Calculated properties

| Crystal | Case | Method | Remark | Adsorption energy E_ads (negative = bound) [eV] |
|---|---|---|---|---|
| Rh(hfac)(CO)2 adsorbed on Rh(111) precovered with 11.4 Al per nm² | 1.57 nm² cell, hfac: hexafluoroacetylacetonate | rev-vdW-DF2 | this method missed its lab check on clean surfaces; the surface itself rearranges; it may split as it lands; the layer has a lower arrangement that the search missed; the search may have missed a lower arrangement of the layer | -5.37 |